Calculated properties

Task: estimate the r2SCAN+rVV10 result for thallium neodymium telluride (TlNdTe2) (space group R-3m, #166).
Answer: incompressibility 34 GPa

Q: What does r2SCAN give for Mn6Fe7 intermetallic (space group R-3m, #166)?
A: The magnetization M is 0.00 Bohr magnetons per atom.

Task: estimate the r2SCAN result for AgCd3Ga5AlN6 (space group P3m1, #156).
Answer: magnetization M 0.00 Bohr magnetons per atom

Q: What does PBEsol give for niobium indium nitride (Nb3InN) (space group Pm-3m, #221)?
A: The incompressibility is 208 GPa.

Q: What does r2SCAN+rVV10 give for the (001) surface of tantalum arsenide (Ta9As) (space group P4/nmm, #129)?
A: The surface energy γ is 0.46 J/m².

Task: estimate the r2SCAN result for Pd3Cu2 (space group I4/mmm).
Answer: magnetization M 0.00 Bohr magnetons per atom

Q: What does r2SCAN give for Mn6TeO12 (space group R-3, #148)?
A: The volume is 10.4 Å^3/atom.

Q: What does r2SCAN, quasi-harmonic to first order give for cubic Laves phase GdCo2?
A: The average linear CTE at 300 K (r2SCAN) is 15.3 ppm/°C, the mean α_L (r²SCAN, 300–1000 K) is 15.9 ppm/°C, the average Grüneisen parameter at 300 K (r2SCAN) is 1.99 and the constant-volume thermal pressure coefficient at 300 K from the r2SCAN functional is 5.15 MPa/K.

Q: What does r2SCAN give for MgSnAsP (space group R3m, #160)?
A: The ΔE_f is -0.23 eV per atom.

Q: What does r2SCAN give for indium titanium sulfide (InTiS2) (space group P63/mmc, #194)?
A: The current spin polarization P (majority minus minority) is 0.00 %, the smallest principal value of the plasma frequency tensor is 2.26 eV, the maximum plasma frequency over all directions is 5.07 eV, the ρ × λ is 16.2 10⁻¹⁶ Ω m², the minimum ρλ over the transport axes is 12.3 10⁻¹⁶ Ω m² and the resistivity scaling figure of merit ρ_0 × λ (worst axis) is 45.4 10⁻¹⁶ Ω m².

Task: estimate the r2SCAN+rVV10 result for TiNb3Te3I5 (space group R3m, #160).
Answer: largest atom-resolved magnetic moment 1.09 Bohr magnetons and J_s 0.07 T

Q: What does r2SCAN give for TiTaNb2 intermetallic (space group Fm-3m, #225)?
A: The volumetric mass density is 9.65 g/cm^3, the energy relative to competing phases is 51 meV atom⁻¹, the E_coh is 6.33 eV per atom and the electronic density of states at the Fermi level N(E_F) is 1.46 per eV per atom.

Task: estimate the linear response in r2SCAN result for ThHg2 (space group P63/mmc).
Answer: e-ph coupling parameter λ from the r²SCAN meta-GGA 0.23

Q: What does HSEsol give for ordered Ga0.75Al0.25As (space group I-42m, #121)?
A: The calculated direct band gap is 1.75 eV, the calculated SOC-corrected band gap is 1.64 eV, the volumetric mass density is 4.98 g/cm^3 and the energy relative to competing phases is 3 meV atom⁻¹.
Measurements on Ga0.75Al0.25As (alloy, F-43m) find a band gap of 1.81 eV (film, 300 K, direct, reflectivity).

Q: What does Meep, on r2SCAN give for molybdenum rhenium nitride (Mo2Re2N) (space group R-3m, #166)?
A: The extinction ratio of the wire grid at 365 nm is 48.5 dB and the wire-grid polarizer transmittance at 365 nm is 59 %.

Task: estimate the r2SCAN result for titanium niobium oxide (Ti2NbO6) (space group I41/amd, #141).
Answer: incompressibility 176 GPa

Task: estimate the r2SCAN+U result for KNaFeGeO4 (space group I-4, #82).
Answer: volumetric mass density 3.84 g/cm^3 and energy relative to competing phases -26 meV atom⁻¹

Q: What does r2SCAN give for the (112) surface of YAg2Zn2GaTe2O12 (space group I41/acd)?
A: The surface energy γ is 1.10 J/m².

Task: estimate the r2SCAN+U result for copper platinum oxide (Cu5Pt4O9) (space group I-42m, #121).
Answer: ΔE_f -0.72 eV per atom

Task: estimate the r2SCAN+U result for zinc nickel palladium oxide (ZnNiPdO4) (space group P4122, #91).
Answer: magnetization M 0.00 Bohr magnetons per atom

Q: What does r2SCAN give for barium indium neptunium sulfide (Ba2InNpS6) (space group P21/c, #14)?
A: The volumetric mass density is 5.15 g/cm^3, the energy relative to competing phases is 74 meV atom⁻¹ and the E_coh is 4.59 eV per atom.

Q: What does r2SCAN give for Hf5Si3 (space group I4/mcm)?
A: The volume is 18.2 Å^3/atom.

Q: What does r2SCAN+rVV10 give for TlGeS (space group P-3m1, #164)?
A: The volumetric mass density is 6.24 g/cm^3, the energy relative to competing phases is 89 meV atom⁻¹ and the E_coh is 3.45 eV per atom.

Q: What does r2SCAN+rVV10 give for potassium indium telluride (KInTe2) (space group I4/mcm, #140)?
A: The magnetization M is 0.00 Bohr magnetons per atom.